DFT results

According to r2SCAN+rVV10 with HSE06 band edges, Bi on Se's site in wurtzite CdSe (P63mc) (remark: spin-orbit coupling matters here, and is left out; this method missed its lab check) has a transition level above valence band (+1/0) of 0.58 eV, a transition level below conduction band (+1/0) of 1.00 eV, a transition level above valence band (0/-1) of 1.08 eV and a transition level below conduction band (0/-1) of 0.50 eV.
At the r²SCAN level, a pair made of a substitutional Se impurity and a substitutional Zn impurity in silicon-I (in its lowest form at each charge) (remark: one charge would lose its carrier to a band) shows a transition level above valence band (+1/0) of -0.10 eV, a pressure coefficient of the transition level's height above the valence band (+1/0) of -5 meV/GPa and a pressure coefficient of the transition level's depth below the conduction band (+1/0) of -13 meV/GPa.